Simulation summary

TiRhCoIn (I-4m2), neutral antisite rhodium on the titanium sublattice, 32-atom supercell, elemental reference states / r2SCAN / defect formation enthalpy ΔHf 2.02 eV
Pd2AuTe6 (P-31m), neutral tellurium-site vacancy, 27-atom supercell, elemental reference states / LDA (remark: doubtful: it includes the strain energy of another functional's geometry) / defect formation enthalpy ΔHf 2.13 eV
Sr2Pd3AgBi4 (P-4m2), neutral Pd vacancy (5-fold site), 30-atom cell, from the pure elements / BEEF-vdW (remark: doubtful: it includes the strain energy of another functional's geometry) / defect formation enthalpy ΔHf 0.18 eV
Zr2AgS4 (I4_1/amd), neutral sulfur-site vacancy, 28-atom supercell, elemental reference states / PBEsol / defect formation enthalpy ΔHf 3.22 eV
TiMo5PtAl (Pmm2), neutral antisite molybdenum on the platinum sublattice, 32-atom supercell, elemental reference states / r2SCAN+SOC (remark: doubtful: it includes the strain energy of another functional's geometry) / defect formation enthalpy ΔHf 1.13 eV
Mn2CoIn (F-43m), neutral antisite indium on the manganese sublattice (next to 4 Co and 4 Mn), 32-atom supercell, elemental reference states / PBEsol (remark: doubtful) / defect formation enthalpy ΔHf 0.89 eV
VSnS3Te (P3m1), neutral antisite sulfur on the tin sublattice, 24-atom supercell, elemental reference states / r2SCAN+D3(BJ) / defect formation enthalpy ΔHf 3.20 eV
Ba3YNb2O9 (P-3m1), neutral niobium self-interstitial, 30-atom supercell, elemental reference states / HSE06 (remark: doubtful: it includes the strain energy of another functional's geometry) / defect formation enthalpy ΔHf 6.19 eV
Sr2Ag4Zn3In (P-4m2), neutral antisite zinc on the silver sublattice (site 2 of 3), 30-atom supercell, elemental reference states / HSE06 (remark: doubtful: it includes the strain energy of another functional's geometry) / defect formation enthalpy ΔHf 0.03 eV
Pb3Cd3S5Se (P1), neutral antisite cadmium on the lead sublattice (site 2 of 3), 24-atom supercell, elemental reference states / PBEsol / defect formation enthalpy ΔHf 0.13 eV
Al3P2As (Pm), neutral antisite phosphorus on the aluminum sublattice (site 3 of 6), 48-atom supercell, elemental reference states / MACE-MPA-0 (machine-learned potential) / defect formation enthalpy ΔHf 2.72 eV
ScPtNiSn (F-43m), neutral Ni-on-Sn antisite, 32-atom cell, from the pure elements / BEEF-vdW (remark: doubtful: it includes the strain energy of another functional's geometry) / defect formation enthalpy ΔHf 0.83 eV